Crystal; Symmetry; Method; Result
Ba4P3; Pbam; r²SCAN+rVV10; "elastic constant C44 17.9 GPa; elastic constant C55 18.6 GPa; elastic constant C66 19.3 GPa"
Sr2PtInO6; #14; r²SCAN; "elastic constant C44 66.7 GPa; elastic constant C55 57.1 GPa; elastic constant C66 64.1 GPa; elastic constant C15 -2.7 GPa; elastic constant C25 -1.5 GPa; elastic constant C35 1.9 GPa"
Y2Sc2Ge2N; I4/mmm; r²SCAN; "elastic constant C11 209 GPa; elastic constant C12 54.0 GPa; elastic constant C13 50.6 GPa; elastic constant C33 171 GPa; elastic constant C44 51.9 GPa; elastic constant C66 91.1 GPa"
FeOF; Pmc21; r²SCAN+U; "elastic constant C44 31.9 GPa; elastic constant C55 65.1 GPa; elastic constant C66 65.5 GPa"
4Hb-tantalum disulfide; #194; r²SCAN+rVV10; "elastic constant C11 200 GPa; elastic constant C12 54.4 GPa; elastic constant C13 11.0 GPa; elastic constant C33 46.1 GPa; elastic constant C44 14.8 GPa"
Ni2Rh2Zn3; #12; r²SCAN; "elastic constant C11 275 GPa; elastic constant C12 160 GPa; elastic constant C13 120 GPa; elastic constant C22 252 GPa; elastic constant C23 148 GPa; elastic constant C33 280 GPa"
ScPdAuAl; #216; r²SCAN; "elastic constant C11 159 GPa; elastic constant C12 122 GPa; elastic constant C44 28.8 GPa"
Sr2InGaS5; Cmc21; r²SCAN; "elastic constant C11 120 GPa; elastic constant C12 39.5 GPa; elastic constant C13 27.3 GPa; elastic constant C22 51.1 GPa; elastic constant C23 46.9 GPa; elastic constant C33 70.2 GPa"
MgNi2Sn2; #59; r²SCAN; "elastic constant C11 189 GPa; elastic constant C12 57.3 GPa; elastic constant C13 83.7 GPa; elastic constant C22 175 GPa; elastic constant C23 52.0 GPa; elastic constant C33 173 GPa"
Sr2Pd3Si2; #12; r²SCAN; elastic constant C46 -2.1 GPa
BaIn2GaSn; #44; r²SCAN; "elastic constant C44 30.6 GPa; elastic constant C55 22.7 GPa; elastic constant C66 17.6 GPa"
Y4CoRh; #15; r²SCAN; "elastic constant C44 14.5 GPa; elastic constant C55 26.5 GPa; elastic constant C66 4.1 GPa; elastic constant C15 3.3 GPa; elastic constant C25 12.2 GPa; elastic constant C35 1.7 GPa"
HfZrIr6; P4/mmm; r²SCAN; "elastic constant C11 555 GPa; elastic constant C12 115 GPa; elastic constant C13 219 GPa; elastic constant C33 449 GPa; elastic constant C44 219 GPa; elastic constant C66 113 GPa"
C14H10Br2Cu2N4; #15; r²SCAN+rVV10; "elastic constant C44 7.4 GPa; elastic constant C55 7.6 GPa; elastic constant C66 4.1 GPa; elastic constant C15 -4.2 GPa; elastic constant C25 -2.2 GPa; elastic constant C35 -11.2 GPa"
BaGa2Sb2; #62; r²SCAN+rVV10; "elastic constant C44 50.7 GPa; elastic constant C55 24.9 GPa; elastic constant C66 25.4 GPa"
Ni7Si8; P2/m; r²SCAN; elastic constant C46 -0.8 GPa
Ni8ZnP2; P-1; r²SCAN; "elastic constant C44 73.3 GPa; elastic constant C55 60.1 GPa; elastic constant C66 49.6 GPa; elastic constant C14 -11.4 GPa; elastic constant C15 -11.6 GPa; elastic constant C16 10.5 GPa"
MgMn2Rh3; #123; r²SCAN; "elastic constant C11 240 GPa; elastic constant C12 131 GPa; elastic constant C13 110 GPa; elastic constant C33 231 GPa; elastic constant C44 90.3 GPa; elastic constant C66 103 GPa"
calcium zirconate (CaZrO3); #148; r²SCAN; elastic constant C15 11.8 GPa
Ca2YGa4; Immm; r²SCAN; "elastic constant C44 46.6 GPa; elastic constant C55 33.2 GPa; elastic constant C66 46.6 GPa"
Y2CoIr4Si3; #115; r²SCAN; "elastic constant C11 275 GPa; elastic constant C12 151 GPa; elastic constant C13 147 GPa; elastic constant C33 279 GPa; elastic constant C44 70.2 GPa; elastic constant C66 92.2 GPa"
Nb5W; #65; r²SCAN; "elastic constant C44 19.7 GPa; elastic constant C55 14.4 GPa; elastic constant C66 66.4 GPa"
HfWCr; #74; r²SCAN; "elastic constant C11 268 GPa; elastic constant C12 117 GPa; elastic constant C13 102 GPa; elastic constant C22 354 GPa; elastic constant C23 136 GPa; elastic constant C33 246 GPa"
Ca6Bi3As; #14; r²SCAN+rVV10; elastic constant C46 -2.8 GPa
ZnTiAs2O6; #8; r²SCAN; "elastic constant C44 17.2 GPa; elastic constant C55 15.4 GPa; elastic constant C66 34.2 GPa; elastic constant C15 13.8 GPa; elastic constant C25 11.1 GPa; elastic constant C35 15.4 GPa"
BaAu2P4; #70; r²SCAN; "elastic constant C11 105 GPa; elastic constant C12 67.3 GPa; elastic constant C13 32.2 GPa; elastic constant C22 74.5 GPa; elastic constant C23 22.3 GPa; elastic constant C33 48.3 GPa"
MgNiGa5; P4/mmm; r²SCAN; "elastic constant C11 133 GPa; elastic constant C12 42.8 GPa; elastic constant C13 63.3 GPa; elastic constant C33 114 GPa; elastic constant C44 12.8 GPa; elastic constant C66 15.0 GPa"
TiTa5Pt2; P-4m2; r²SCAN; "elastic constant C11 457 GPa; elastic constant C12 122 GPa; elastic constant C13 123 GPa; elastic constant C33 440 GPa; elastic constant C44 89.1 GPa; elastic constant C66 90.9 GPa"
C13H10Br2FNO; #2; r²SCAN+rVV10; "elastic constant C45 0.7 GPa; elastic constant C46 -0.5 GPa; elastic constant C56 -0.2 GPa"
Na4Li5(BO3)3; #15; r²SCAN; elastic constant C46 -0.1 GPa
La4N2Se3; #12; r²SCAN+rVV10; "elastic constant C44 27.6 GPa; elastic constant C55 16.2 GPa; elastic constant C66 37.8 GPa; elastic constant C15 13.5 GPa; elastic constant C25 14.9 GPa; elastic constant C35 17.8 GPa"
SrNiIrO6; #149; r²SCAN+U; "elastic constant C11 220 GPa; elastic constant C12 101 GPa; elastic constant C13 70.4 GPa; elastic constant C33 130 GPa; elastic constant C44 43.7 GPa; elastic constant C15 -17.0 GPa"